{"formula": "Ti8Ni2CuAg", "sg": "I4/mmm", "xc": "PBEsol", "bulk modulus [GPa]": 142}
{"formula": "SrScAgSSe2", "sg": "Cmcm, No. 63", "xc": "PBEsol", "bulk modulus [GPa]": 59}
{"formula": "CaPd3Al2", "sg": "P6/mmm", "xc": "HSE06", "bulk modulus [GPa]": 110}
{"formula": "Sc3UCo6Ge2", "sg": "P3m1, No. 156", "xc": "SevenNet-0 (machine-learned potential)", "bulk modulus [GPa]": 131}
{"formula": "Mg3La3Au2In", "sg": "P-62m, No. 189", "xc": "PBEsol", "bulk modulus [GPa]": 58}
{"formula": "La5TlSeS3", "sg": "Cm, No. 8", "xc": "PET-MAD-S 1.6 (machine-learned potential)", "bulk modulus [GPa]": 81}
{"formula": "Cs2SeTeS", "sg": "Cc, No. 9", "xc": "MACE-MPA-0 (machine-learned potential)", "bulk modulus [GPa]": 11}
{"formula": "IrInO4", "sg": "P2/c, No. 13", "xc": "PBEsol", "bulk modulus [GPa]": 175}
{"formula": "ordered MgSn0.5Si0.5As2", "sg": "I-4, No. 82", "xc": "r2SCAN", "bulk modulus [GPa]": 60}
{"formula": "Hf2Co3Si4", "sg": "P21/c", "xc": "PBEsol", "bulk modulus [GPa]": 206}
{"formula": "RbSr2TaO5", "sg": "Immm, No. 71", "xc": "PBEsol", "bulk modulus [GPa]": 105}
{"formula": "RaMg2S3", "sg": "Immm, No. 71", "xc": "PBEsol", "bulk modulus [GPa]": 57}
{"formula": "IrGa2", "sg": "P-62m, No. 189", "xc": "PBEsol", "bulk modulus [GPa]": 175}
{"formula": "Ti5Ru", "sg": "P6_3/mmc, No. 194", "xc": "PBEsol", "bulk modulus [GPa]": 137}
{"formula": "ordered AlP0.4Sb0.6", "sg": "Imm2, No. 44", "xc": "PBEsol", "bulk modulus [GPa]": 64}
{"formula": "TaIrRh", "sg": "P63/mmc", "xc": "PBEsol", "bulk modulus [GPa]": 301}
{"formula": "Ti5SbP2", "sg": "I4/mcm, No. 140", "xc": "PET-MAD-S 1.6 (machine-learned potential)", "bulk modulus [GPa]": 120}
{"formula": "Ni7Cu3", "sg": "C2/m", "xc": "PET-OMat-S (machine-learned potential)", "bulk modulus [GPa]": 189}
{"formula": "CrFe2Pd8", "sg": "C2/m, No. 12", "xc": "PET-OMat-S (machine-learned potential)", "remark": "not the ground state", "bulk modulus [GPa]": 130}
{"formula": "CrCo3", "sg": "Pm-3m, No. 221", "xc": "PET-OMat-S (machine-learned potential)", "bulk modulus [GPa]": 124}
{"formula": "BeCdZnTe3", "sg": "P3m1", "xc": "PET-MAD-S 1.6 (machine-learned potential)", "bulk modulus [GPa]": 45}
{"formula": "cesium hexafluorostannate (Cs2SnF6)", "sg": "Fm-3m, No. 225", "xc": "r2SCAN", "bulk modulus [GPa]": 16}
{"formula": "Cu7Al3", "sg": "C2/m", "xc": "PET-OMat-S (machine-learned potential)", "bulk modulus [GPa]": 128}
{"formula": "La6SbBi5", "sg": "C2/m", "xc": "PBEsol", "bulk modulus [GPa]": 53}